DFT results

Q: What does r²SCAN+rVV10 give for the reaction [C2H3O2]* + Zr(NMe2)4 → NMe2* + [C2H3O2]Zr(NMe2)3 (Zr(NMe2)4 = tetrakis(dimethylamido)zirconium) at a full inhibitor layer of acetic acid (bound by AcOH + OH* → C2H3O2* + H2O; 3.4 per nm²), less one molecule per cell, on amorphous SiO₂ surface with an OH density of 4.1 nm⁻² (1.45 nm² cell) (remark: an unconfirmed saddle; one patch of a glass that a learned potential made; the slab has a lower form)?
A: The Zr–O distance between the reacting atoms in the transition state is 3.36 angstrom, the N–Si distance between the reacting atoms in the transition state is 1.76 angstrom, the Zr–N distance between the reacting atoms in the transition state is 2.69 angstrom and the O–Si distance between the reacting atoms in the transition state is 2.35 angstrom.